First-principles data

compound & symmetry & system & functional & remark & result \\
\hline
B1 magnesium oxide & - & Pd_Mg, total magnetic moment 1 μB for q = +1 and 2 μB for q = 0 & r2SCAN meta-GGA & such values missed their lab check & E_rel (q = +1, from the q = 0 geometry) 1.23 eV; Huang–Rhys factor in charge state +1, starting from the geometry of charge state 0 17; effective phonon energy at charge +1, +1/0 configuration coordinate 65 meV; E_rel (q = 0, from the q = +1 geometry) 1.42 eV; Huang–Rhys factor in charge state 0, starting from the geometry of charge state +1 20; effective phonon energy at charge 0, +1/0 configuration coordinate 67 meV \\
theta-alumina & C2/m, no. 12 & Mg_Al, 6-fold O-coordinated Al site, mean distance 1.93 Å, total magnetic moment 1 μB for q = 0 and 0 μB for q = -1 & r2SCAN meta-GGA & depends on the cell's size; from an extrapolated curve; such values missed their lab check & E_rel (q = 0, from the q = -1 geometry) 0.39 eV; Huang–Rhys factor in charge state 0, starting from the geometry of charge state -1 4.1 \\